At the DFT (LDA) level, Bi₄SeTe₅ (P2/m) (remark: doubtful: the gap is so narrow that the bands may be crossed or inverted) shows a theoretical band gap of 0.07 eV.